We ran r2SCAN on tetragonal Be4In3Al5S16 (P-4) and found that its formation energy is -1.11 eV/atom. When monoclinic NaOs2O6 (P2_1/m) is calculated with r2SCAN, the formation energy is -1.26 eV/atom. We ran r2SCAN+D4 on cubic Hg3Se2Br2 (I2_13) and found that its formation energy is -0.45 eV/atom. When orthorhombic Cs2RbHgF5 (Cmmm) is calculated with r2SCAN, the formation energy is -2.48 eV/atom. We ran r2SCAN on tetragonal MnSnF4 (I4_1md) and found that its formation energy is -2.54 eV/atom. We ran r2SCAN on tetragonal NdThGeP (I4_1md) and found that its formation energy is -1.36 eV/atom. When tetragonal CaPbF4 (I4_1/amd) is calculated with PBE0, the formation energy is -3.24 eV/atom. When Sc2Rh5CuB2 (P4/mmm) is calculated with r2SCAN, the formation energy is -0.74 eV/atom. When hexagonal Li3NiCu5Ge3 (P-6m2) is calculated with r2SCAN, the formation energy is -0.16 eV/atom. We ran r2SCAN on tetragonal ScNiIr2B (P4/mbm) and found that its formation energy is -0.73 eV/atom. We ran r2SCAN on orthorhombic Ba2LaVO6 (Cmc2_1) and found that its formation energy is -3.21 eV/atom. When monoclinic Fe3Ti3O10 (Cm) is calculated with r2SCAN+U, the formation energy is -2.56 eV/atom. When Na2CuF6 (P42/mnm) is calculated with r2SCAN, the formation energy is -2.10 eV/atom. We ran r2SCAN on orthorhombic YPtAl2 (Cmcm) and found that its formation energy is -1.08 eV/atom. When K3Cu3P2 (R-3m) is calculated with r2SCAN+rVV10, the formation energy is -0.40 eV/atom. When CsBeCl3 (Pnma) is calculated with r2SCAN+rVV10, the formation energy is -2.04 eV/atom. When NaLiSO4 (I-4) is calculated with r2SCAN, the formation energy is -1.99 eV/atom. We ran r2SCAN+U on trigonal LiBe2CrO4 (P3m1) and found that its formation energy is -2.65 eV/atom. We ran r2SCAN on cubic Cs2AgPbF6 (Fm-3m) and found that its formation energy is -2.40 eV/atom. When orthorhombic KFeOF2 (Imma) is calculated with r2SCAN+U, the formation energy is -2.48 eV/atom. We ran r2SCAN on tetragonal YRu5Si3B (P4/nmm) (no spin) and found that its formation energy is -0.56 eV/atom. We ran r2SCAN+rVV10 on rhombohedral MgThF6 (R-3) (no spin) and found that its formation energy is -4.15 eV/atom. When KZn2(BO3)Br2 (R32) is calculated with r2SCAN, the formation energy is -1.93 eV/atom. We ran r2SCAN+U on monoclinic K2NiIrO6 (C2/c) and found that its formation energy is -1.20 eV/atom. When Ra3SrTe4 (Pm-3m) is calculated with r2SCAN+rVV10, the formation energy is -1.97 eV/atom. When cubic Pt2ZnAl (Fm-3m) is calculated with r2SCAN, the formation energy is -0.81 eV/atom. We ran r2SCAN on orthorhombic NaCuPt2O6 (Cmmm) and found that its formation energy is -0.86 eV/atom. We ran r2SCAN+rVV10 on hexagonal Ni6GaGe (P-6m2) and found that its formation energy is -0.25 eV/atom. We ran r2SCAN on hexagonal Zr5Ir3 (P6_3/mcm) and found that its formation energy is -0.81 eV/atom. When orthorhombic Gd2ReB6 (Pmma) is calculated with PBE, the formation energy is -0.54 eV/atom. When RbCoBr3 (Pm-3m) is calculated with r2SCAN+U, the formation energy is -1.19 eV/atom. When CsCoO2 (Pna21) is calculated with r2SCAN+U, the formation energy is -1.38 eV/atom.